Calculations on randomly placed W atoms on Rh sites in RhAl (Pm-3m) (2.8 per 100 lattice sites, or 6% of the Rh sites) with PBEsol yield a typical distance from W to the nearest W of 4.36 Å, a typical distance from W to the nearest Rh of 3.00 Å, a typical distance from W to the nearest Al of 2.58 Å, a typical distance from Rh to the nearest Rh of 2.96 Å, a typical distance from Rh to the nearest Al of 2.56 Å and a typical distance from Al to the nearest Al of 2.97 Å.